{"formula": "SbGaSe₂Te", "sg": "No. 8", "case": "free-standing 2D crystal, 1L nanosheet", "xc": "LDA", "remark": "doubtful", "work function φ [eV]": 5.27}
{"formula": "HfZr", "sg": "R-3m", "case": "(10-10) surface, 5.4 Å film", "xc": "PBEsol", "work function φ [eV]": 3.87}
{"formula": "NiSi", "case": "(001) film, about 9 Å thick, with Ir for the outermost Ni", "xc": "PBEsol", "work function φ [eV]": 4.89}
{"formula": "AuAgZn₂ intermetallic", "sg": "No. 225", "case": "(110) surface, 6.6 Å thick layer", "xc": "PBEsol", "work function φ [eV]": 4.73}